Calculated properties

Task: estimate the optB88-vdW//r2SCAN+rVV10 result for tricarbonyl(trimethylenemethane)ruthenium adsorbed on a full inhibitor layer of p-toluidine (bound by toluidine → C7H8N* + ½ H2; 5.6 per nm²), less one molecule per cell, on bare TiN(100) (1.78 nm² cell) (remark: not checked against measurements; its electronic state is in doubt).
Answer: molecular adsorption energy (negative if bound) -0.62 eV

Task: estimate the transition-state theory on rev-vdW-DF2//r2SCAN+rVV10 result for the reaction Si(OH)(OtBu)3 → Si(OtBu)3* + OH* (Si(OH)(OtBu)3 = tris(tert-butoxy)(hydroxy)silane) at a full inhibitor layer of (dimethylamino)trimethylsilane (bound by SiMe3(NMe2) → SiC5H14N* + ½ H2; 2.0 per nm²), less one molecule per cell, on clean W(110) (supercell area 1.48 nm², p_gas = 10 Pa) (remark: not checked against measurements; the product can fall back, so it assumes a further step that takes 1 s; with estimated vibrations).
Answer: log10 of the net rate per site in s⁻¹, ignoring competing reactions (150 °C) -6.3, log10 of the net rate per site in s⁻¹, ignoring competing reactions (250 °C) -8.1 and log10 of the net rate per site in s⁻¹, ignoring competing reactions (350 °C) -9.5

Task: estimate the r2SCAN+rVV10 result for the reaction Ru(dmpd)2 → Ru(dmpd)* + dmpd* (Ru(dmpd)2 = bis(2,4-dimethylpentadienyl)ruthenium) on clean Cu(111) (1.48 nm² surface unit cell) (remark: this method missed its lab check on barriers; from a constrained structure, not a true saddle).
Answer: activation barrier (from the adsorbed state) 1.46 eV and transition-state energy (relative to the separated reactants) 0.29 eV

Task: estimate the transition-state theory on HSE06-D3(BJ)//r2SCAN+rVV10 result for the reaction [C4H7O2]* + HfCl4 → Cl* + [C4H7O2]HfCl3* at a full inhibitor layer of butanoic acid (bound by nPrCOOH + OH* → C4H7O2* + H2O; 5.0 per nm²) on amorphous HfO₂ surface bearing 6.7 OH groups per nm² (supercell area 1.19 nm², p_gas = 10 Pa) (remark: not checked against measurements; a higher saddle may lie on the way; an unconfirmed saddle; in the adsorbed product the ligand only bridges to the surface; one patch of a glass that a learned potential made; the product can fall back, so it assumes a further step that takes 1 s; with estimated vibrations).
Answer: log10 of the net rate per site in s⁻¹, ignoring competing reactions (150 °C) -11.7, log10 of the net rate per site in s⁻¹, ignoring competing reactions (250 °C) -12.0 and log10 of the net rate per site in s⁻¹, ignoring competing reactions (350 °C) -12.2

Task: estimate the transition-state theory on HSE06-D3(BJ)//r2SCAN+rVV10 result for H2 adsorbed on amorphous SiO2 with 4.1 OH per nm², carrying the product of O-H* + Ru(acac)2(CO)2 → O-Ru(acac)(CO)2* + Hacac (1.45 nm² surface unit cell) (remark: not checked against measurements; one patch of a glass that a learned potential made; the precursor's own reaction is doubtful; the slab has a lower form).
Answer: Arrhenius activation energy of molecular desorption (250 °C) 0.57 eV, log10 of the rate constant of molecular desorption in s⁻¹ (150 °C) 8.7, log10 of the rate constant of molecular desorption in s⁻¹ (250 °C) 10.0, log10 of the rate constant of molecular desorption in s⁻¹ (350 °C) 10.8 and log10 of the rate constant of molecular desorption in s⁻¹ (450 °C) 11.5

Task: estimate the optB88-vdW//r2SCAN+rVV10 result for bis(cyclopentadienyl)dimethylhafnium adsorbed on a full inhibitor layer of butanethiol (bound by BuSH → C4H9S* + ½ H2; 5.7 per nm²) on clean Ru(0001) (1.57 nm² surface unit cell) (remark: not checked against measurements).
Answer: molecular adsorption energy (negative if bound) -0.73 eV